An In atom (with a share of the trapped electrons; neighbours O at 2.20, 2.22 and 2.22 Å; nearest metal In at 3.24 Å; 2.84 Å from the defect) at interstitial H (charge -1; as a hydroxyl; nearest metals Zn at 2.6 Å, In at 2.8 Å, In at 2.8 Å, Zn at 2.9 Å and Zn at 3.1 Å) in amorphous InGaZnO4 of low density (4.75 g/cm³) was studied in r2SCAN (remark: not checked against measurements; a learned potential made the glass; it may ionize in a larger cell; metals trap two of the electrons, and in HSE06 such forms are almost never as stable as charge +1; without the cell's charged background, about 0.2 eV higher per unit of positive charge; with the core hole its sign may differ), where its In 1s XPS binding energy shift (initial-state approximation) referenced to the mean of all In sites in the defect-free film equals -0.46 eV and its In 1s binding energy shift without final-state effects, relative to the same atom in the absence of the defect equals 0.00 eV.